Simulation summary

- Ba2PdGa7 (No. 99): DFT-r2SCAN shear modulus G 30 GPa, Young's modulus 77 GPa